First-principles data

With LDA, we obtain for the NbN/(AlN)_8/GaN stack at −1.9% strain with In in atomic layer 3 of the channel (remark: planes in order from the GaN) a 2DEG density of 20.6 10¹²/cm², a smallest out-of-plane buckling of a nitride atomic layer of 0.58 angstrom, a 2D electron gas depth of 5.59 angstrom and a sub-band separation of 1.16 eV.

With GGA-PBEsol, we obtain for TiC/AlN (14 ML)/GaN at −2.2% strain with In in channel layer 2 (remark: planes in order from the GaN) a 2DEG density of 19.5 10¹²/cm², an average Φ_B of 2.32 eV, a smallest out-of-plane buckling of a nitride atomic layer of 0.60 angstrom, a 2D electron gas depth of 3.62 angstrom and a sub-band separation of 1.05 eV.